First-principles data

PET-MAD-S 1.6+D3(BJ) (machine-learned potential) run on Sn3Pt2S7Se3 in P3m1 (remark: without LO-TO splitting) finished: top zone-centre optical mode = 356 cm^-1
rev-vdW-DF2 run on Pt5S3Se6Te in P3m1 finished: unit cell dimension a = 3.761 Å, c lattice constant = 24.56 Å, ρ = 9.235 g/cm3, mean nearest-neighbor separation = 2.512 Å
HSE06 run on Cu2TiSe2Te in Imm2 finished: calculated bandgap = 1.1 eV
HSE06 run on Sr2Ga2Bi in Cmmm, +2% biaxial strain in the (001) plane finished: calculated bandgap = 0.0 eV
PBEsol run on BaPbSn2O6 in Pmm2, -3% biaxial strain in the (010) plane finished: strain energy Es = 26.43 meV per atom, average in-plane stress (σxx + σyy)/2 (tensile > 0) = -10.53 GPa
PET-MAD-S 1.6 (machine-learned potential) run on InAl3SbAs3 in P3m1, +2% biaxial strain in the (0001) plane, other dimensions held finished: strain energy Es = 9.185 meV per atom, average in-plane stress (σxx + σyy)/2 (tensile > 0) = 2.741 GPa
PET-OMat-S (machine-learned potential) run on Ti4InN2S in P-6m2, +2.4% biaxial strain in the (11-20) plane finished: mean atomic volume = 14 Å³/atom
PET-OMat-S (machine-learned potential) run on KSmSe2 in R-3m, +2% uniaxial strain along [11-20], other dimensions held finished: strain energy Es = 2.647 meV per atom, stress along the uniaxial loading direction (positive for tension) = 1.358 GPa
optB86b-vdW run on TaN (tantalum nitride) in P63/mmc, at 1.5 GPa finished: N(E) within ~0.2 eV of EF = 0.260 states/eV per atom, Fermi velocity averaged over the Fermi surface = 4.794 10⁵ m/s
PET-MAD-S 1.6 (machine-learned potential) run on Hf2TiBi in Cmcm finished: mean atomic volume = 22 Å³/atom
r²SCAN run on RaMgAsH in P3m1 finished: elastic stiffness constant C13 = 21.42 GPa, elastic stiffness constant C33 = 50.35 GPa, elastic stiffness constant C44 = 31.67 GPa, Poisson's ratio (Voigt–Reuss–Hill average) = 0.228, speed of sound (longitudinal, polycrystalline) = 3.693 km s⁻¹, isotropic aggregate VS = 2.192 km s⁻¹
HSE06 run on TaNi in Pm-3m, on the lattice of TaCu finished: calculated bandgap = 0.0 eV
PBEsol+DMFT run on Nb2SnReSe8 in Cm finished: calculated bandgap = 0.0 eV
HSE06 run on Mn5Pb2Al in I4/mmm (remark: doubtful: it relaxed to a cell whose proportions differ from the given one's by over 8%; without LO-TO splitting) finished: top zone-centre optical mode = 233 cm^-1
HSE12s run on Cr2PdTe6 in P-31m, +1% uniaxial strain along [11-20] finished: magnetic moment = 0.6 μB/atom
HISS run on Cr4Co2CAs in P-3m1 finished: calculated bandgap = 0.0 eV